At the r2SCAN+rVV10 level, C10H10Cl2N2O4 (P2_1/c) shows an EFG V_zz (N) of -7.49 ×10²¹ V/m², an electric field gradient asymmetry η at the nitrogen nucleus of 0.34, a magnitude of the N quadrupole coupling constant of 3.70 MHz, a highest zero-field quadrupole resonance frequency of the N nuclei of 3.09 MHz, an EFG V_zz (Cl) of 34.8 ×10²¹ V/m² and an electric field gradient asymmetry η at the chlorine nucleus of 0.06.
According to r²SCAN, La2Rh2Zn (C2/c) has a formation energy per atom of -0.7 eV per atom.
At the HSE06 level, YIrAsO (P4/nmm) shows a calculated E_g of 0.0 eV.
According to r²SCAN, Sr2Rh3ZnGa4 (P-4m2) has a ρ × λ (worst axis) of 27.0 ×10⁻¹⁶ Ω m².